According to r²SCAN, the complex formed by C on the As site and Te on the As site (CAs–TeAs) in AlAs (charge 0, Cs symmetry, local vibrational mode: the 3rd highest of 13 found about its light atoms, mainly a stretch of Al-C) (remark: further local modes may be missing) has a kinetic energy distribution (KED) fraction for the C atom in the defect of 0.82, a normalized kinetic energy distribution (KED) weight in the mode for a neighboring Al atom 2.03 Å away from the defect's C of 0.12 and an angle between ⟨111⟩ and the displacement of the defect C atom of 1 deg.

At the r²SCAN level, B on Ge's site next to Sb on Si's site in zinc-blende SiGe (space group F-43m) (an ordered alloy, charge 0, C3v symmetry, local vibrational mode: the highest of 3, 2-fold degenerate) shows a kinetic energy distribution (KED) fraction for the B atom in the defect of 0.81, a kinetic energy fraction of the mode localised on the largest contributor of the 3 Si neighbours at 2.09 Å from the defect B of 0.06, a 2nd largest fractional contribution to the mode kinetic energy among the 3 Si neighbours 2.09 Å away from the B of the defect of 0.06 and a 3rd highest kinetic energy distribution (KED) fraction among the 3 silicon atoms 2.09 Å from the defect's boron of 0.06.

At the r²SCAN level, Si on Ga's site next to a vacancy of Ga in wurtzite GaN (space group P63mc) (charge 0, C1 symmetry, local vibrational mode: the 6th highest of 7, in a phonon gap) (remark: the ground state's spin is unsure) shows a kinetic energy distribution (KED) fraction for the Si atom in the defect of 0.44, a proportion of the vibrational mode's kinetic energy carried by an N neighbour 1.80 Å away from the Si of the defect (greatest share of 3 such neighbours) of 0.10, a fraction of the mode's kinetic energy on an N atom 1.80 Å from the defect's Si (2nd largest fraction among 3 such atoms) of 0.09, a proportion of the vibrational mode's kinetic energy carried by an N neighbour 1.80 Å away from the Si of the defect (3rd greatest share of 3 such neighbours) of 0.06, a normalized kinetic energy distribution (KED) weight in the mode for a neighboring N atom 1.70 Å away from the defect's Si of 0.05 and a kinetic energy fraction of the mode localized on a Ga atom near the defect of 0.03.

At the r²SCAN level, the complex formed by Cl on the Se site and a Se vacancy (ClSe–VSe) in 2H-WSe₂ (space group P6₃/mmc, No. 194) (2H polytype, at the measured lattice, charge 0, C1 symmetry, local vibrational mode: the only one) (remark: may lie within the host's longitudinal optical band) shows a kinetic energy distribution (KED) fraction for the Cl atom in the defect of 0.51, a kinetic energy fraction of the mode localised on the largest contributor of the 3 W neighbours at 2.43 Å from the defect Cl of 0.08, a 2nd largest fractional contribution to the mode kinetic energy among the 3 W neighbours 2.43 Å away from the Cl of the defect of 0.05, a 3rd highest kinetic energy distribution (KED) fraction among the 3 tungsten atoms 2.43 Å from the defect's chlorine of 0.04 and a polar angle θ of the displacement relative to c (defect Cl) of 12 deg.